Computed values

LDA+SOC predicts that NpAs2 (space group P4/nmm) has a magnetic moment per atom of 0.72 μB/atom. DFT (PBEsol) predicts that Fe5Sn2Si (space group Cmmm) (remark: not the ground state) has a magnetic moment per atom of 0.20 μB/atom. DFT (r2SCAN) predicts that Be$_5$Fe (space group #216) (spin-polarized, FM) has a magnetic moment per atom of 0.30 μB/atom. rMS-RPBEl gives CeGa (space group #63) (+2% biaxial strain in (001), no Poisson relaxation) a magnetic moment per atom of 0.58 μB/atom. DFT-LDA gives Li4CrFe3O8 (space group P2/m) (-2.4% biaxial strain in the (001) plane) (remark: doubtful) a magnetic moment per atom of 0.61 μB/atom. r²SCAN+rVV10 predicts that MnSn$_6$ (space group #63) has a magnetic moment per atom of 0.52 μB/atom. DFT (r2SCAN) gives MnPd$_2$Li (space group #225) a magnetic moment per atom of 1.16 μB/atom. DFT (PBEsol) predicts that AgCr$_4$MnSe$_8$ (space group #216) (-2.4% biaxial strain in (001), no Poisson relaxation) has a magnetic moment per atom of 1.14 μB/atom. vdW-DF-C09 predicts that Ag$_4$MoTe$_4$ (space group #121) has a magnetic moment per atom of 0.22 μB/atom. PBEsol+SOC gives C$_7$H$_7$Cl$_2$CuN$_7$ (space group #2) (at a pressure of 3 GPa) a magnetic moment per atom of 0.04 μB/atom. DFT (PBEsol) predicts that CoNi$_3$ (space group #139) has a magnetic moment per atom of 0.89 μB/atom. In the lab, Co0.25Ni0.75 (alloy, Fm-3m) shows a saturation moment per atom of 0.89 μB. DFT (PBEsol) predicts that NdIrAs (space group #109) (in the unit cell of NdIrP) has a magnetic moment per atom of 1.07 μB/atom. BEEF-vdW gives CrGeAl$_2$ (space group #139) (at a pressure of 5 GPa) a magnetic moment per atom of 0.00 μB/atom. hybrid DFT (HSE06) gives CoC$_4$N$_2$H$_4$Br$_2$ (space group #65) (in the unit cell of CoC$_4$N$_2$H$_4$Cl$_2$) a magnetic moment per atom of 0.08 μB/atom. LDA+SOC predicts that NpCuTe2 (space group P21/c) has a magnetic moment per atom of 0.90 μB/atom. r²SCAN+SOC predicts that MnZn (space group P4/mmm) (on the lattice of MnAl) has a magnetic moment per atom of 1.75 μB/atom. DFT (PBEsol) gives Fe$_3$Pt (space group #123) a magnetic moment per atom of 2.16 μB/atom. Experimentally, Fe3Pt (Cu3Au (L1_2) type, ordered, Pm-3m) has a saturation moment per atom of 2.2 μB (extrapolated to 0 K, magnetization). DFT (r2SCAN) gives CaV2Se4 (space group C2/m) a magnetic moment per atom of 0.57 μB/atom. hybrid DFT (HSE06) predicts that rutile MnO$_2$ ((001) in-plane biaxial strain of +1.5%) has a magnetic moment per atom of 0.00 μB/atom. WC gives Ru$_3$Cu$_2$Co$_2$ (space group #12) a magnetic moment per atom of 0.36 μB/atom. sX-LDA gives PbMoF$_6$ (space group #149) (uniaxially strained by +1.5% along [0001]) a magnetic moment per atom of 0.25 μB/atom. DFT-LDA predicts that U$_2$Mn (space group #191) has a magnetic moment per atom of 0.26 μB/atom. DFT (r2SCAN) predicts that TaCr$_4$Al$_3$ (space group #123) has a magnetic moment per atom of 1.18 μB/atom. TM gives UFe2Ge2 (space group I4/mmm) (+1% uniaxial strain along [001]) a magnetic moment per atom of 0.00 μB/atom.